[r2SCAN meta-GGA] rock-salt LaTe in Fm-3m, Cl_Te center, on 1 of 16 sublattice sites: near-Fermi-level density of states (DOS, window half-width ≈ 0.4 eV) = 0.687 states/eV per atom
[optB88-vdW] AlAg in P4/mmm: near-Fermi-level density of states (DOS, window half-width ≈ 0.4 eV) = 0.359 states/eV per atom, enthalpy of mixing ΔH_mix with respect to pure Fm-3m silver and Fm-3m aluminum = 19.80 meV per atom
[GGA-PBEsol] ordered InTe0.5S0.5(100) slab in Pmn21, 8.4 Å thick layer: E_vac − E_CBM = 4.66 eV
[r2SCAN meta-GGA] beta-CeIr2Si2, neutral V_Si center (5-fold site), 30-atom cell, chemical potentials of the pure elements (remark: doubtful: it includes the strain energy of another functional's geometry): defect formation energy = 3.91 eV
[SevenNet-0 (machine-learned potential)] InP in I-4m2, Si_P center, 1-in-16 doping, with -1.5% equibiaxial strain parallel to (001): ΔE_sub = 1.17 eV
[rev-vdW-DF2] CaSiTe3 in R3m: lattice parameter a = 3.975 Å, length of lattice vector c = 31.98 Å, crystal density = 5.134 g/cm3, mean nearest-neighbour distance = 2.910 Å, average layer-to-layer distance = 10.66 Å
[GGA-PBEsol] In7P5As2 in Cm, neutral P_As center, 28-atom cell, chemical potentials of the pure elements: defect formation energy = -0.03 eV
[GGA-PBEsol] CdNiO2 in R-3m, neutral V_Ni center, periodic cell with 32 atoms: mean outward displacement of first-shell atoms from the defect site = 0.152 Å, largest displacement magnitude among host-lattice atoms = 0.180 Å
[PW91] GaVC2(11-20) slab in P63mc, 6.6 Å thick layer (remark: doubtful: it includes the strain energy of another functional's geometry): specific surface energy = 1.79 J/m^2
[r2SCAN meta-GGA] Si5C in I-4m2, neutral V_Si center (site 2 of 3), 54-atom supercell, Si-rich conditions: defect formation energy = 1.32 eV
[DFT-LDA] wurtzite ZnS in P63mc: computed Eg = 2.12 eV; vs measured: band gap 3.91 eV (2H, 2 K, gap at Gamma)
[PET-OMat-S (machine-learned potential)] ordered BiSbSe0.5Te2.5, neutral Te_Bi center in a sheet, 20-atom cell, chemical potentials of the pure elements: defect formation energy = 1.07 eV